## baddeleyite-type hafnium oxide, complex of Sc substituting for Hf and S substituting for O (Sc_Hf–S_O)
DFT-HSE06 results
remark: S_O–Sc_Hf(+5) may not be converged; a level of S_O–Sc_Hf may be missing
net magnetic moment of the defect with charge +5: 0 μ_B